DFT results

r2SCAN+SOC run on IrAuSn4 (space group P4/mmm), (101) surface, 7.5 Å film finished: density of states within about 0.2 eV of the Fermi level = 0.408 states/eV per atom
r²SCAN run on NiAl3 (space group Pnma), (001) surface, 9.6 Å film finished: density of states within about 0.2 eV of the Fermi level = 0.310 states/eV per atom
r²SCAN run on MgPd5Zn2 (space group I4/mmm, tetragonal), (1 0 0) face, t_film = 4.1 Å finished: density of states within about 0.2 eV of the Fermi level = 0.184 states/eV per atom
r²SCAN run on CaIrO3 (space group R-3), (0001) surface, 14.5 Å film finished: density of states within about 0.2 eV of the Fermi level = 0.294 states/eV per atom, spin polarisation near the Fermi level = -90.38 %, largest spin moment on one atom = 0.557 μB
HSEsol run on FeGa4Rh5 (space group P4/mmm, tetragonal) finished: density of states within about 0.2 eV of the Fermi level = 0.261 states/eV per atom, spin polarisation near the Fermi level = -18.23 %, largest spin moment on one atom = 3.695 μB
HSE06 run on Ag7Cu3 (space group P4/mmm, tetragonal), (1 1 0) face, t_film = 8.1 Å finished: density of states within about 0.2 eV of the Fermi level = 0.258 states/eV per atom
r2SCAN+SOC run on InIrY2 (space group P4/mmm, tetragonal), (1 1 0) face, t_film = 4.9 Å finished: density of states within about 0.2 eV of the Fermi level = 0.596 states/eV per atom
HSE12 run on BaInRh2, (10-10)-cut slab, ca. 12 Å thick, in the ordered crystal's own setting, outermost Rh sites occupied by Co finished: density of states within about 0.2 eV of the Fermi level = 0.379 states/eV per atom, spin polarisation near the Fermi level = -4.12 %, largest spin moment on one atom = 2.028 μB
HSE06 run on ZrAu (space group P4/nmm), (100) surface, 12.3 Å film finished: density of states within about 0.2 eV of the Fermi level = 0.517 states/eV per atom
HSE12s run on Al2Nb3 (space group P4/mbm, tetragonal), (1 0 0) face, t_film = 13.9 Å finished: density of states within about 0.2 eV of the Fermi level = 0.522 states/eV per atom
r²SCAN run on RuRh, (10-11) film, about 9 Å thick ({20-21} on the underlying hexagonal axes), with Co for the outermost Rh finished: density of states within about 0.2 eV of the Fermi level = 1.052 states/eV per atom, spin polarisation near the Fermi level = -4.67 %, largest spin moment on one atom = 2.174 μB
HSE06 run on MgNi3 (space group P63/mmc, hexagonal), (0001) face, t_film = 8.2 Å finished: density of states within about 0.2 eV of the Fermi level = 0.263 states/eV per atom, spin polarisation near the Fermi level = -7.35 %, largest spin moment on one atom = 0.997 μB
SG4 run on Nb3Ru, (010) film, about 9 Å thick ({110} on the underlying cubic axes) finished: density of states within about 0.2 eV of the Fermi level = 0.852 states/eV per atom
PBEsol run on FeIr4Ru4 (space group I4/mmm, tetragonal) finished: density of states within about 0.2 eV of the Fermi level = 0.934 states/eV per atom, spin polarisation near the Fermi level = -10.54 %, largest spin moment on one atom = 1.965 μB
PBEsol run on Ni5Si (space group Pmmn, orthorhombic), (0 0 1) face, t_film = 9.8 Å finished: density of states within about 0.2 eV of the Fermi level = 1.267 states/eV per atom, spin polarisation near the Fermi level = -34.26 %, largest spin moment on one atom = 0.308 μB
PBEsol run on CoMgRuSi (space group F-43m, cubic) finished: density of states within about 0.2 eV of the Fermi level = 0.585 states/eV per atom, mean Fermi velocity = 4.292 10⁵ m/s, shear modulus (Hill average) = 95.41 GPa, Young's modulus (Hill average) = 246.3 GPa, elastic constant C11 = 333.2 GPa, elastic constant C12 = 127.8 GPa